reaction SiH3CH3* → CH3* + SiH3* on Ru/Si-terminated CsCl-type RuSi(110) precovered with 7.2 Cl per nm², surface cell area 0.97 nm² | RPBE//rev-vdW-DF2 (remark: the surface itself rearranges; the layer rearranges into a higher form than its reference, and a lower one may exist; the barrier may be too high, as the path starts above the reactants' lowest state) | reverse activation barrier from the separately adsorbed products: 1.13 eV
dissociation of adsorbed HCOOH into adsorbed COOH and H on CO-precovered Mo(110) (10.7 CO per nm²), surface cell area 1.12 nm² | RPBE//rev-vdW-DF2 (remark: the barrier may be too high, as the path starts above the reactants' lowest state) | reverse activation barrier from the separately adsorbed products: 1.02 eV | energy of the transition state less that on the clean surface, both relative to the gas: 2.23 eV
SiH2Cl2(ads) → SiH2Cl(ads) + Cl(ads) on Si-terminated Mo3Si(110) at an Cl precoverage of 8.9 nm⁻², surface cell area 1.35 nm² | rev-vdW-DF2 (remark: this method missed its lab check on clean surfaces' barriers; the layer rearranges into a higher form than its reference, and a lower one may exist; DFT didn't follow the whole path) | reverse activation barrier from the separately adsorbed products: 1.04 eV | energy of the transition state relative to the gas-phase reactant: 2.68 eV
the reaction HCOOH* → CHOH* + O* on Ru(0001) precovered with 2.0 CH2CHCHCH2 per nm², 1.02 nm² cell | rev-vdW-DF2 (remark: this method missed its lab check on clean surfaces' barriers; an adsorbed state may be short-lived) | reverse activation barrier from the separately adsorbed products: 1.18 eV
reaction AlH(CH3)2* → AlH(CH3)* + CH3* on Al-terminated Al3Ta(110) precovered with 3.6 N(CH3)2 per nm², surface cell area 1.4 nm² | rev-vdW-DF2 (remark: this method missed its lab check on clean surfaces' barriers; an adsorbed state may be short-lived; the layer rearranges into a higher form than its reference, and a lower one may exist; only an estimate, as no saddle converged) | reverse activation barrier from the separately adsorbed products: 0.78 eV
the reaction NH* + O* → OH* + N* on Si-terminated CoSi2(111) precovered with 9.9 N per nm², 1.12 nm² cell | RPBE//rev-vdW-DF2 (remark: the surface itself rearranges; the layer rearranges into a higher form than its reference, and a lower one may exist; the program warned about an electronic state; may include a further rebuilding of the surface) | reverse activation barrier from the separately adsorbed products: 0.55 eV
the reaction SiH4* → SiH3* + H* on Rh(111) precovered with 11.9 F per nm², 1.01 nm² cell | optB88-vdW//rev-vdW-DF2 (remark: the same calculation in rev-vdW-DF2 missed its lab check on clean surfaces' barriers; an adsorbed state may be short-lived) | reverse activation barrier from the separately adsorbed products: 0.11 eV
adsorbed SiH3Cl → adsorbed SiH3 + adsorbed Cl on Co/Si-terminated CoSi(100) bearing 3.2 Me-amd ligands per nm², 1.56 nm² cell, Me-amd: N,N'-dimethylacetamidinate | RPBE//rev-vdW-DF2 (remark: the layer rearranges into a lower form than its reference; the layer has a lower arrangement that the search missed) | reverse activation barrier from the separately adsorbed products: 1.59 eV
the reaction Si3H8* → SiH3SiH2* + SiH3* on Si-terminated C54-TiSi2(111) precovered with 5.9 I per nm², 1.36 nm² cell | RPBE//rev-vdW-DF2 (remark: the layer rearranges into a higher form than its reference, and a lower one may exist; the surface itself rearranges; the layer has a lower arrangement that the search missed) | reverse activation barrier from the separately adsorbed products: 1.39 eV
Si3H8_ad → SiH3SiH2_ad + SiH3_ad on Br-precovered TaSi2(10-12) (Si-term., 7.9 Br_ad/nm²), surface cell area 1.53 nm² | RPBE//rev-vdW-DF2 (remark: the surface itself rearranges; an adsorbed state may be short-lived; the layer has a lower arrangement that the search missed; the layer rearranges into a higher form than its reference, and a lower one may exist; may include a further rebuilding of the surface; only an estimate, as no saddle converged) | reverse activation barrier from the separately adsorbed products: 1.12 eV
SiH4* → SiH3* + H* on O-precovered, Si-terminated tetragonal WSi2(112) (14.5 O/nm²), surface cell area 1.24 nm² | rev-vdW-DF2 (remark: this method missed its lab check on clean surfaces' barriers; the surface itself rearranges; the layer rearranges into a lower form than its reference; the layer has a lower arrangement that the search missed; the barrier may be too high, as the path starts above the reactants' lowest state; the layer rearranges into a higher form than its reference, and a lower one may exist; may include a further rebuilding of the surface) | reverse activation barrier from the separately adsorbed products: 2.23 eV
the reaction AlH(CH3)2* → Al(CH3)2* + H* on Al-terminated RuAl(100) precovered with 11.2 CO per nm², 1.07 nm² cell | optB88-vdW//rev-vdW-DF2 (remark: the same calculation in rev-vdW-DF2 missed its lab check on clean surfaces' barriers; the layer rearranges into a higher form than its reference, and a lower one may exist; an adsorbed state may be short-lived; the surface itself rearranges) | reverse activation barrier from the separately adsorbed products: 1.04 eV
H loss from N(CH3)2* to give CH3NCH2* and H* on the Si-terminated (10-12) facet of NbSi2 already carrying 5.9 N adatoms per nm², surface cell area 1.53 nm² | RPBE//rev-vdW-DF2 (remark: the surface itself rearranges; the layer rearranges into a lower form than its reference; the layer has a lower arrangement that the search missed; the barrier may be too low, as DFT didn't follow the whole path) | reverse activation barrier from the separately adsorbed products: 0.98 eV
reaction SiHCl3* → SiHCl2* + Cl* on Si-terminated tetragonal MoSi2(112) precovered with 3.6 (Cp) per nm², surface cell area 1.65 nm² | rev-vdW-DF2 (remark: this method missed its lab check on clean surfaces' barriers; the layer rearranges into a higher form than its reference, and a lower one may exist; the barrier may be too high, as the path starts above the reactants' lowest state; the search may have missed a lower arrangement of the layer; DFT didn't follow the whole path) | reverse activation barrier from the separately adsorbed products: 1.74 eV
reaction Si2H6* → 2 SiH3* on Ni/Si-terminated NiSi(111) precovered with 1.3 iPr-amd per nm², 1.54 nm² cell, iPr-amd: N,N'-diisopropylacetamidinate | optB88-vdW//rev-vdW-DF2 (remark: the same calculation in rev-vdW-DF2 missed its lab check on clean surfaces' barriers) | reverse activation barrier from the separately adsorbed products: 2.00 eV